Simulation summary

formula; symmetry; system; method; result
rh-In2O3; -; -; PBE0; total magnetic moment per atom 0.00 μ_B/atom
tetragonal HgIn2GeAs4; I-42m; (110) surface; r2SCAN+rVV10; E_surf 0.65 J m-2
trigonal SrPbTeO6; P312; temperature: 300; Boltzmann equation in r2SCAN; "κ_l,avg at T = 300 K (r²SCAN) 5.23 W/mK; κ_lat along the lowest-conductivity axis (T = 300 K, BTE, r²SCAN) 3.46 W/mK; anisotropy factor κ_lat(max)/κ_lat(min) at T = 300 K from the BTE with the r2SCAN meta-GGA 1.77; average relative linewidth ⟨Γ/ω⟩ at 300 K from the r2SCAN phonon Boltzmann equation 1.60 %; off-diagonal share of the lattice thermal conductivity at 300 K from r2SCAN Boltzmann transport 2.00 %"
rhombohedral MgZnTeSe; R3m; -; derived from AMSET without the carriers' screening of phonons (r2SCAN's bands fitted to HSE06's, with spin-orbit coupling), and from the phonons' Boltzmann equation (r2SCAN+rVV10); p-type zT_max at 600 K with κ_lat extrapolated from 300 K 0.054
orthorhombic ZnSiN2; Pna2_1; -; HSE; computed lowest direct bandgap 5.23 eV
rhombohedral Ti3PtN; R-3c; -; r²SCAN; "density 8.60 g/cm^3; energy above the lowest-energy combination of other phases -46 meV per atom; cohesive energy 6.26 eV/atom; total DOS at the Fermi energy 0.54 per eV per atom"
Ba2ThSe4; Pbam; -; r2SCAN+rVV10; formation energy from the elements -2.26 eV/atom
orthorhombic ErSeI; Pmmn; -; r2SCAN+rVV10; "density 6.05 g/cm^3; energy above the lowest-energy combination of other phases -9 meV per atom"